Computed values

crystal; symmetry; case; method; remark; result
clean (111) surface of bixbyite Y₂O₃; -; reaction Y(acac)3* + 3 H* (on O) → Y vacancy holding 3 H + Y(acac)3(g) at a top Y atom (originally bonded to 5 O), 1.94 nm^2 surface supercell; r2SCAN+rVV10; "not checked against measurements; a state may be metastable"; etch product desorption energy 5.75 eV
In-Ta co-doped m-HfO₂ (P21/c), 12.5 cat% In and 12.5 cat% Ta; -; fully relaxed, single Hf₂₄In₄Ta₄O₆₄ SQS; r2SCAN+rVV10; -; "lattice parameter β of the monoclinic cell 99.0 deg; volume per cation site 34.15 Å3"
SiH2(NHtBu)2 adsorbed on Si(100)-(2×1), with one F on each dimer atom; -; non-dissociative adsorption, θ = 0.42 nm⁻²; r2SCAN+rVV10; not checked against measurements; adsorption energy, defined as E(adsorbate/surface) − E(surface) − E(free adsorbate) -0.63 eV
180°-twisted SnS₂ bilayer with AbC AcB stacking; -; anion sites in capitals, lowest plane first, at a biaxial strain of -2%; HSE06-D3(BJ) on r2SCAN+rVV10 geometries; not checked against measurements; electrostatic potential of the top vacuum region relative to the bottom one 1.4 mV
the gas-phase dissociative ionization e⁻ + PdO(OH) → Pd(OH) + O⁺ + 2 e⁻; -; -; PBE0-D3(BJ)//ωB97X-D3(BJ); not checked against measurements; thermochemical threshold at 0 K 16.67 eV
near-interfacial V_O in model 2 of an amorphous SiO₂/InGaZnO₄ bilayer, both layers amorphous; -; 0.5 Å into the amorphous InGaZnO4 from interface 2, total charge 0, reaction: among the atoms of the O vacancy + H2, a step that breaks In-Si, Zn-O and H-H and forms In-O, In-O, In-O, In-H, Zn-O, Zn-O and Si-H; RPBE; "one path at one site in one model; a more direct path may be much lower; not checked against measurements"; energy at the top of the minimum-energy path relative to the unreacted neutral site and isolated H₂ 2.00 eV
SiO₂ in the amorphous state; -; reaction Si-O + NH3 → Si-NH2 + H-O of one molecule with one Si-O bond, minimum over the sampled bonds of this type; r2SCAN on r2SCAN+rVV10 geometries; "the same calculation in r2SCAN+rVV10 missed its lab check on reaction energies; a learned potential made the glass"; reaction energy ΔE referenced to the isolated molecule and the bare glass, negative if favorable -0.15 eV
the gas-phase dissociative ionization e⁻ + SiF3(NEt2) → SiF2(NEt2) + F⁺ + 2 e⁻; -; -; B2GP-PLYP-D3(BJ)//ωB97X-D3(BJ); not checked against measurements; thermochemical threshold at 0 K 24.30 eV
InGaZnO₄ (amorphous, low density, 4.75 g/cm³); -; "H atom (of a hydroxyl; nearest O at 0.966 and 2.61 Å; its O has Ga at 1.97 Å (which has 4 O), In at 2.24 Å (5 O), Zn at 2.31 Å (5 O)) at interstitial H (charge +1; as a hydroxyl; nearest metals Ga at 2.4 Å, In at 2.6 Å, Zn at 2.8 Å, Ga at 3.2 Å and Zn at 3.3 Å)"; r²SCAN; "such values missed their lab check, which had only other elements; a learned potential made the glass"; "quadrupolar coupling C_Q(²H) 0.306 MHz; EFG tensor asymmetry 0.06"
SiMe3Cl adsorbed on Ru(0001), with a quarter layer of O in hcp hollows (2×2); -; non-dissociative adsorption, θ = 0.99 nm⁻²; vdW-DF2; at best metastable, as a reacted form is lower in r2SCAN+rVV10; shortest Cl(adsorbate)-Ru(surface) bond length 2.79 Å
GaAs (F-43m) with Mg on 3.7% of the Ga sites (8.1×10²⁰ cm⁻³); -; periodic array of neutral dopants, at the undoped r2SCAN lattice, no spin-orbit coupling; LAK on r2SCAN geometries; not checked against measurements; "height of the valence-band maximum (VBM) above the Fermi energy 0.230 eV; conduction band edge energy measured from the Fermi level 1.630 eV"
gaseous [InH2(OiPr)]2; -; -; PBE0-D3(BJ); -; "total dipole moment 0.02 D; highest occupied molecular orbital (HOMO) energy -7.36 eV; calculated frontier orbital energy gap 6.87 eV; zero-point energy (ZPE) 581.6 kJ/mol; S°(298 K) 535 J/(mol K); harmonic wavenumber of the most intense infrared absorption 1833 cm⁻¹"
C-doped InP (F-43m, 7.3×10²⁰ cm⁻³, 3.7% of In sites substituted); -; periodic array of neutral dopants, at the undoped r2SCAN+rVV10 lattice, site symmetry 3m, no spin-orbit coupling; TASK on r2SCAN geometries; "not checked against measurements; another form is close in energy, and other methods may prefer it"; "doping-induced valence-band-edge shift ΔE_v for the lowest split component (majority spin) -0.200 eV; spectral wt. (lowest VB-edge sublevel, maj. spin) 9 %; doping-induced energy shift of the second-lowest VBM sublevel, majority spin -0.019 eV; VBM spectral weight in the second lowest of its split levels (majority spin) 60 %; shift on doping of the third-lowest level into which the valence band edge splits (majority spin) 0.512 eV; spectral weight of the third-lowest level into which the valence band edge splits (majority spin) 18 %"
bare (0001)-oriented α-Al₂O₃ substrate; -; ordered monolayer of the amine C18H39N (R-NH2 → RNH2*, R = octadecyl); BEEF-vdW on rev-vdW-DF2 geometries; "not checked against measurements; a small difference, which magnifies errors"; "energy change per molecule added on taking the packing density from 2.56 to 3.41 per nm² (negative if energy is released) -2.3 eV; energy change per molecule added on taking the packing density from 3.41 to 5.11 per nm² (negative if energy is released) -1.0 eV"
bare monoclinic HfO2(-111); -; ordered monolayer of the thiol C6HF5S (R-SH → RS* + H*, R = pentafluorophenyl, H* on a surface anion); BEEF-vdW on rev-vdW-DF2 geometries; this kind of calculation missed its lab check; energetically most favourable coverage on a per-molecule basis, of 2.29 and 3.44 2.29 molecules/nm²
HfZrO₄ (HZO); Pc, monoclinic; oxygen vacancy (V_O), polar orthorhombic phase, Hf and Zr in alternate (001) planes, charge -1, spin 1/2, on the O site with 2 Hf and 2 Zr at a mean 2.19 Å, about C1 symmetry, nucleus: O with 2 Zr at 2.01 to 2.22 Å and 1 Hf at 2.08 Å, 2.22 Å from the atom with the most spin; r2SCAN on HSE06 geometries; in a test radical the isotropic part was over 25% off the all-electron value; "¹⁷O A_iso -12.3 MHz; anisotropic ¹⁷O hyperfine coupling constant b (A∥ = a + 2b) -3.22 MHz"
initially bare diamond(100), with symmetric dimers (2×1), after adsorbing 19.8 F per nm²; -; reaction HF(g) → F(surface) + 1/2 H2(g), 1.01 nm² cell; HSE06//r2SCAN+rVV10; "r2SCAN+rVV10 missed its lab check on metals; a rebuilt layer, which a real surface needn't reach; r2SCAN+rVV10's magnetism here may be an artefact; this coverage is unstable against its neighbours, or a lower structure was missed"; mean ΔE_rxn from zero up to this coverage -0.11 eV
MeNH2 adsorbed on Ir(111), with a quarter layer of O in fcc hollows (2×2); -; non-dissociative adsorption, θ = 0.98 nm⁻²; vdW-DF2; -; shortest N(adsorbate)-Ir(surface) bond length 2.26 Å
reaction Ti(CH3CH(CH3)O)4* → Ti(CH3CH(CH3)O)3(CH3C(CH3)O)* + H* on N/Ti-terminated TiN(100); -; -; optB88-vdW//rev-vdW-DF2; "the same calculation in rev-vdW-DF2 missed its lab check; the barrier may be too low, as DFT didn't follow the whole path"; "energy barrier for the surface reaction from the adsorbed initial state 1.80 eV; transition-state level on the energy profile, with the gas-phase reactant as zero -2.57 eV"
polar orthorhombic Hf₀.₅Zr₀.₅O₂ whose cation sites are 3.12% Al and 3.12% Y, with 1.56% of the O sites vacant to compensate; -; zero pressure, single Hf₁₅Zr₁₅AlYO₆₃ SQS realization, uniform (no nucleation or domain walls) switching through the tetragonal phase; r2SCAN+rVV10; "this method missed its lab check; real films switch at far lower fields"; "intrinsic coercive field from max. dE/dP along the path, forward switching 9.8 MV/cm; intrinsic coercive field for backward switching, from the steepest slope of the energy path 8.7 MV/cm"
gas-phase dissociation CoCp(N2) → CoCp + N2; -; -; B2GP-PLYP-D3(BJ)//ωB97X-D3(BJ); not checked against measurements; dissociation energy at 0 K 1.20 eV
atomic iridium on the Si-terminated (011) face of IrSi (axes b < a < c); -; cell cross-section 1.57 nm^2; optB88-vdW//rev-vdW-DF2; not checked against measurements; "average formation energy per adsorbate with respect to solid Ir, 0.6 adsorbates/nm² 1.10 eV; average formation energy per adsorbate with respect to solid Ir, 17.8 adsorbates/nm² 0.47 eV; average formation energy per adsorbate with respect to solid Ir, 19.1 adsorbates/nm² 0.48 eV"
atomic Cl/Cu(100), clean surface; -; 0.99 adsorbates per nm²; RPBE; the same calculation in r2SCAN+rVV10 missed its lab check; "adsorption energy, defined as E(adsorbate/surface) − E(surface) − E(free adsorbate) -3.09 eV; ΔE_ads relative to ½ Cl₂(g) -1.80 eV"
β-gallium(III) oxide; -; O vacancy, threefold (two tetrahedral Ga neighbors) O site, neutral, 1e20 defects/cm³, 300 K, relaxation-time approximation; PBEsol (partly with r2SCAN force constants) + T-matrix and Boltzmann transport; "the same calculation in r2SCAN missed its lab check; a lower structure may have been missed; this charge state may not be the stable one"; "frequency below which phonons contribute 50% of κ_L 2.1 THz; MFP below which phonons contribute 50% of the lattice thermal conductivity 75 nm"
Ta₂C (tantalum hemicarbide); P3̄m1, trigonal; molybdenum dopant on a tantalum site (Mo_Ta); RPBE on r2SCAN geometries; not checked against measurements; dissolution energy of Mo with elemental bulk Mo and Ta as reference states 0.79 eV
In₀.₅Al₀.₅As coherently grown on (001)-oriented In₀.₅Ga₀.₅As; -; "Al atom (bonded to 4 As at 2.48 Å; 6.6 Å into the In0.5Al0.5As from the interface) in a stack"; r2SCAN ΔSCF on HSE06 geometries; "atoms' shifts narrowly missed their lab check; one small model of the interface; the alloy is an ordered stand-in; the frozen core made Al's shifts 12% off in test molecules"; Al 2p XPS peak shift toward higher binding energy from the average position inside the In₀.₅Al₀.₅As 0.00 eV
an isolated pair of neutral Na and Ba atoms; -; lowest electronic state found, positive if the Ba end is positive; scalar-relativistic r2SCAN; -; "electric dipole moment at an internuclear distance of 3 Å 1.11 D; electric dipole moment at an internuclear distance of 3.25 Å 0.86 D; electric dipole moment at an internuclear distance of 3.5 Å 0.82 D"
bare C54-TiSi2(001); -; "surface Si atom (bonded to 2 Si and 4 Ti, and to Si of the adsorbate; 0.1 Å above the adsorbate-free surface's top heavy atom) beside intact adsorbed Si2Cl6, coverage 0.64 per nm²"; r2SCAN on r2SCAN+rVV10 geometries; "the thin slab distorts; the surface is metastable, as it has a lower form; partly dissociated, with a bond stretched by over 18%; at best metastable, as a reacted form is lower; a bond of the surface opens"; "net Bader charge of the silicon atom in the ground state -0.28 e; final-state Bader charge of Si, including the core-hole charge -1.04 e"
Rh(100) with H at the transition state for inward diffusion; -; hydrogen coverage 1.7 nm⁻², connecting the most favorable sites on the surface and at most 2.15 Å beneath it; rev-vdW-DF2; -; "largest shift in a host atom's position 0.34 Å; host-lattice strain energy 0.46 eV"
bare MgO(100); -; ligand transfer O* + SF4 → O-SF3* + F*, which hands F to a top Mg atom (originally bonded to 5 O), 1.41 nm² cell; r2SCAN+rVV10; -; "new F–Mg bond length in the product 1.82 Å; new S–O bond length in the product 1.53 Å"
amorphous oxide with a metal composition of In:Ga:Zn = 1:1:2; -; O atom (neighbours Ga at 1.82 Å (which has 4 O), Ga at 1.86 Å (4 O), Zn at 2.03 Å (4 O)), quenched, defect-free, sample ID 5; LAK ΔSCF on r2SCAN geometries; "not checked against measurements; a learned potential made the glass"; O 1s core-level binding energy shift relative to the O average in the defect-free film 0.76 eV
aqueous-phase reaction in which H₂O₂ oxidizes the Si-H bond of a SiH(GeH₃)F-H cluster used to model SiGe; -; stepwise oxidative pathway, 1 M etchant, 3 added explicit waters; ωB97M-V/SMD//B3LYP-D4; "this method missed its lab check; the change with temperature is unreliable"; "activation free energy at 80 °C (largest rise from the reactants or any earlier minimum) 113.9 kJ/mol; common logarithm of the transition-state theory (TST) rate per bond per second in 1 molar etchant at 80 °C -4.0"